Q: What does r2SCAN give for AlAu₆Ag₁₂ (#148)?
A: The gold electric field gradient (Vzz) is 11.2 ×10²¹ V/m², the EFG asymmetry parameter η at the Au site is 0.63, the abs(CQ) for Au is 148 MHz and the highest Au NQR frequency is 79.0 MHz.

Task: estimate the r2SCAN result for MnRh2Ir (I4/mmm).
Answer: iridium electric field gradient (Vzz) -1.36 ×10²¹ V/m², EFG asymmetry parameter η at the Ir site 0.00, abs(CQ) for Ir 26.8 MHz and highest Ir NQR frequency 13.4 MHz

Q: What does r2SCAN give for PtZr₅ (#65)?
A: The platinum electric field gradient (Vzz) is 14.9 ×10²¹ V/m² and the EFG asymmetry parameter η at the Pt site is 0.77.

Q: What does r2SCAN give for ZnAuMg (#63)?
A: The gold electric field gradient (Vzz) is 6.48 ×10²¹ V/m² and the EFG asymmetry parameter η at the Au site is 0.92.

Task: estimate the r2SCAN+rVV10 result for GaAuLa₂Te₅ (#36).
Answer: gold electric field gradient (Vzz) 27.3 ×10²¹ V/m², EFG asymmetry parameter η at the Au site 0.10, abs(CQ) for Au 361 MHz and highest Au NQR frequency 181 MHz

Q: What does r2SCAN give for Fe3Ni2Ir (Cmmm)?
A: The iridium electric field gradient (Vzz) is 6.40 ×10²¹ V/m², the EFG asymmetry parameter η at the Ir site is 0.24, the abs(CQ) for Ir is 126 MHz and the highest Ir NQR frequency is 63.8 MHz.

Task: estimate the r2SCAN result for AuScSb₂ (#8).
Answer: gold electric field gradient (Vzz) -11.8 ×10²¹ V/m² and EFG asymmetry parameter η at the Au site 0.30

Q: What does r2SCAN give for Y₃GeN (#63)?
A: The nitrogen electric field gradient (Vzz) is 0.78 ×10²¹ V/m².

Q: What does r2SCAN+U give for MoCrHgF₆ (#163)?
A: The mercury electric field gradient (Vzz) is -1.41 ×10²¹ V/m², the EFG asymmetry parameter η at the Hg site is 0.00, the abs(CQ) for Hg is 13.2 MHz and the highest Hg NQR frequency is 6.60 MHz.

Task: estimate the r2SCAN result for Ir₂NbMg (#139).
Answer: iridium electric field gradient (Vzz) 8.00 ×10²¹ V/m², EFG asymmetry parameter η at the Ir site 0.00, abs(CQ) for Ir 158 MHz and highest Ir NQR frequency 78.9 MHz

Task: estimate the r2SCAN result for IrZrLa (#129).
Answer: lanthanum electric field gradient (Vzz) 5.93 ×10²¹ V/m² and highest La NQR frequency 6.33 MHz

Q: What does r2SCAN give for Sc2PtZn (P4/mmm)?
A: The platinum electric field gradient (Vzz) is -11.3 ×10²¹ V/m² and the EFG asymmetry parameter η at the Pt site is 0.00.

Q: What does r2SCAN give for Pt₂Rh₈Mn (#12)?
A: The platinum electric field gradient (Vzz) is -1.23 ×10²¹ V/m² and the EFG asymmetry parameter η at the Pt site is 0.55.

Q: What does r2SCAN give for Zn₃Au₂NiHf₃ (#189)?
A: The hafnium electric field gradient (Vzz) is 8.89 ×10²¹ V/m², the EFG asymmetry parameter η at the Hf site is 0.32, the abs(CQ) for Hf is 724 MHz and the highest Hf NQR frequency is 154 MHz.

Task: estimate the r2SCAN result for Ca3YAu4 (Im-3m).
Answer: gold electric field gradient (Vzz) -6.95 ×10²¹ V/m²

Q: What does r2SCAN give for GaIrRhY₂ (#44)?
A: The iridium electric field gradient (Vzz) is -34.6 ×10²¹ V/m² and the EFG asymmetry parameter η at the Ir site is 0.87.